- Ru$_{2}$W$_{3}$SiC (1 1 1) (Fd-3m, No. 227), slab: large: DFT (r2SCAN) adsorption energy of N by r2SCAN -1.85 eV, adsorption energy of O by r2SCAN -1.47 eV, adsorption energy of N less that of O by r2SCAN -0.38 eV
- cobalt vanadium germanide (Co$_{2}$VGe) (Fm-3m, No. 225), (1 1 0) surface, slab: large: DFT (r2SCAN) adsorption energy of N by r2SCAN -2.07 eV, adsorption energy of O by r2SCAN -1.74 eV, adsorption energy of N less that of O by r2SCAN -0.33 eV